First-principles data

| Formula | Symmetry | System | Theory | Remark | Result |
|---|---|---|---|---|---|
| VPt₃ | - | (001)-cut slab, thickness ≈ 9 Å, indexed as {0001} in the underlying hexagonal cell, Rh substituted for the outermost Pt | PBEsol+DMFT | - | largest persistent d-electron local moment in the paramagnet 0.549 μB; highest instantaneous on-site magnetic moment of the d electrons 2.020 μB; quasi-particle mass in units of the bare band mass 1.257 |
| Sr₂RuAlO₆ | Fm3̄m, No. 225 | substitutional Na on the Sr site, sublattice concentration 1/8 | PBEsol+DMFT | not the ground state | largest persistent d-electron local moment in the paramagnet 2.028 μB; highest instantaneous on-site magnetic moment of the d electrons 2.452 μB |
| trilithium niobate | P2/c, No. 13 | substitutional Zn on the Li site (site 2 of 3), sublattice concentration 1/12 | PBEsol+DMFT | - | largest persistent d-electron local moment in the paramagnet 0.847 μB; highest instantaneous on-site magnetic moment of the d electrons 1.504 μB |
| FeCo₇ | P6̄m2, No. 187 | substitutional Al on the Co site (site 3 of 4), 14.3% Al doping | PBEsol+DMFT | - | largest persistent d-electron local moment in the paramagnet 1.874 μB; highest instantaneous on-site magnetic moment of the d electrons 2.446 μB |